Computed values

barium lutetium vanadium oxide (Ba2LuVO6) (Fm-3m)
functional: derived from G0W0 with the Bethe-Salpeter equation (from r2SCAN)
calculated optical bandgap mismatch relative to a target of 2.1 eV: 0.20 eV

lutetium indium nitride (Lu2InN3) (P-3m1)
functional: derived from G0W0 with the Wannier-Mott model (from r2SCAN)
calculated optical bandgap mismatch relative to a target of 2.1 eV: 0.05 eV

lanthanum niobium oxide (LaNb3O6) (P-62m)
functional: derived from G0W0 with the Wannier-Mott model (from r2SCAN)
calculated optical bandgap mismatch relative to a target of 2.1 eV: 0.25 eV